A neutral Al atom on Ga's site in clean (10-10) surface of GaN (lateral cell area of 1.32 nm²) was studied in RPBE//r2SCAN+rVV10 (remark: r2SCAN+rVV10 missed its lab check), where its E_seg(6→surface), negative = favourable equals 0.42 eV, its total-energy difference E_2nd layer − E_6th layer equals -0.06 eV, its energy change on moving the atom from the sixth layer to the third layer equals 0.04 eV and its layer-6-to-layer-4 segregation energy, negative values favour segregation equals 0.00 eV. Within HSE06 hybrid DFT, an O vacancy near the interface of orthorhombic Hf0.5Zr0.5O2(100) on amorphous SiO2 (5.7 Å into the amorphous SiO2 from interface 1, at a site bonded to 2 Si) (remark: one site in one model; a metastable level; includes a wider rearrangement of the stack; not converged with the cell's size; this method missed its lab check) is found to have a position of the +2/+1 level above the valence-band top of orthorhombic Hf0.5Zr0.5O2 of 3.38 eV, a transition level below conduction band of orthorhombic Hf0.5Zr0.5O2 (+2/+1) of 2.19 eV, an ε(+2/+1) − E_VBM, a-SiO2 of 3.81 eV, an E_CBM(a-SiO2) − ε(+2/+1) of 3.66 eV, a position of the +1/0 level above the valence-band top of orthorhombic Hf0.5Zr0.5O2 of 3.00 eV and a transition level below conduction band of orthorhombic Hf0.5Zr0.5O2 (+1/0) of 2.57 eV. an isolated pair of neutral Si and Pt atoms (lowest electronic state found, spin-unrestricted) was studied in scalar-relativistic r2SCAN, where its net unpaired electron count at an internuclear distance of 2 Å equals 0.00. Within r2SCAN with HSE06 band edges, Mg_{Zr} in O2Zr in Pca21, No. 29 is found to have an E_ZPL (electron capture, initial charge 0) of 4.06 eV, an E_rel (e⁻ capture at q = 0) of 3.60 eV, a mean phonon energy of the q → q − 1 electron-capture transition with q = 0 of 54 meV, a lower-bound estimate of the Huang–Rhys parameter S for electron trapping in charge state 0 of 66.1 and a classical barrier height Eb for radiationless electron capture at defect charge 0 of 0.01 eV. tetragonal P42/nmc Hf0.5Zr0.5O2 with Zn substituting 9.38% of the cation sites and charge-compensating vacancies on 4.69% of the O sites (zero stress, one Zr15Hf14Zn3O61 special quasirandom structure (SQS)) was studied in HSE06 hybrid DFT (remark: not checked against measurements; the tetragonal cell is distorted, and is tetragonal only on average), where its mean high-frequency relative permittivity equals 4.45. Within B2GP-PLYP-D3(BJ)//ωB97X-D3(BJ), the gas-phase dissociation ZrF3(NMe2) → ZrF2(NMe2) + F (remark: not checked against measurements) is found to have a bond cleavage energy at 0 K of 6.65 eV. Within r2SCAN+rVV10, (3-dimethylaminopropyl)dimethylindium adsorbed on bare Cu(111) (adsorbed without dissociation, 1.14/nm²) (remark: partly dissociated, with a bond stretched by over 18%; at best metastable, as a reacted form is lower in r2SCAN+rVV10) is found to have a deformation energy of the surface of 0.15 eV, an adsorbate strain energy (distortion/interaction analysis) of 1.47 eV, an interaction energy of the deformed adsorbate and surface of -2.95 eV and a dispersion component of the adsorption energy from the nonlocal correlation functional of -0.96 eV. Within r2SCAN+rVV10, the reaction H2(g) → H* + H* (dissociative adsorption) at two atoms of one trimer (bare As and bare As) on clean GaAs(111)B-2×2 (1.66 nm² cell) (remark: this method missed its lab check on barriers) is found to have an activation barrier relative to the adsorbed state of 2.09 eV, an ETS − E(separated reactants) of 2.05 eV and a reverse activation energy of 1.88 eV.